| Formula | Symmetry | Theory | Result |
|---|---|---|---|
| C16H14N4O5 | P-1 | r2SCAN+rVV10 | hull distance 323 meV per atom; cohesive energy per atom 5.03 eV per atom; crystal density 1.52 g/cm^3 |
| RhSrSb2 | Cmcm | r2SCAN+rVV10 | imaginary dielectric function ε2 (interband only) at 0.5 eV 61; imaginary dielectric function ε2 (interband only) at 0.75 eV 36; imaginary dielectric function ε2 (interband only) at 1 eV 24; imaginary dielectric function ε2 (interband only) at 1.25 eV 15; imaginary dielectric function ε2 (interband only) at 1.5 eV 14; imaginary dielectric function ε2 (interband only) at 2 eV 14 |
| Ca4PAt5 | C2/m | r2SCAN+rVV10 | mean Bader charge on calcium atoms 1.47 e; mean Bader charge on phosphorus atoms -2.08 e; mean Bader charge on astatine atoms -0.76 e |
| Co3MgSi7 | R-3c | r2SCAN meta-GGA | reflectance at a wavelength of 450 nm 50 %; reflectance at a wavelength of 550 nm 52 %; reflectance at a wavelength of 633 nm 50 %; reflectance at a wavelength of 650 nm 49 % |
| La4CO3 | P2/c | HSE06 hybrid DFT | calculated energy band gap 0.00 eV |
| Mo3YB7 | Pnma | r2SCAN meta-GGA | shear elastic modulus 198 GPa; Young's modulus E 475 GPa; ν 0.20; crystal density 6.85 g/cm^3; bulk modulus B 263 GPa; universal anisotropy 0.12 |
| VMn3Cl8 | R-3m | r2SCAN+U+rVV10 | electron DOS mass mde 8.6 m_0; effective conduction band density of states (300 K) 6.3e+20 per cm³; energy offset of the next same-spin conduction band 0.00 eV; effective mass (holes) 14 m_0; valence band DOS mass 21 m_0; effective density of states at the valence band edge at 300 K 2.4e+21 per cm³ |
| Cu12GeSi3 | P4/mmm | r2SCAN meta-GGA | 3p orbital population per Si atom (occupied states) 3.4; barycentre of the filled part of the Si 3p band referenced to the Fermi energy -4.50 eV |
| NpPb2Li3Se6 | C2/m | r2SCAN+rVV10 | net magnetization 0.00 μ_B/atom |
| Sn3PtIrRhLa3 | P-6 | r2SCAN meta-GGA | reflectance at a wavelength of 450 nm 46 %; reflectance at a wavelength of 550 nm 48 %; reflectance at a wavelength of 633 nm 52 %; reflectance at a wavelength of 650 nm 52 % |
| CuCa2O2Br | R-3m | r2SCAN meta-GGA | formation energy -2.32 eV per atom |
| MgPdF6 | R-3 | r2SCAN meta-GGA | B/G 1.18; longitudinal sound velocity 4.42 km s⁻¹; sound velocity vT (shear mode) 2.78 km s⁻¹; Debye sound velocity vD 3.06 km s⁻¹; Debye temperature 399 K; κph,min 1.1 W/m-K |
| K3InF4 | Pmn21 | r2SCAN meta-GGA | r2SCAN Eg w/o SOC 3.61 eV |
| Fr3PoF8 | I-42m | r2SCAN meta-GGA | average polonium spin moment with its induced spin polarisation included 0.34 Bohr magnetons |
| ZnSr | R-3m | r2SCAN+rVV10 | bulk elastic modulus 21 GPa |
| NiCd2TeO6 | P21/c | r2SCAN+U | largest on-site spin moment (sphere-integrated) 1.72 Bohr magnetons; energy by which the best altermagnetic configuration is favored over the best non-altermagnetic one -1.8 meV per magnetic atom |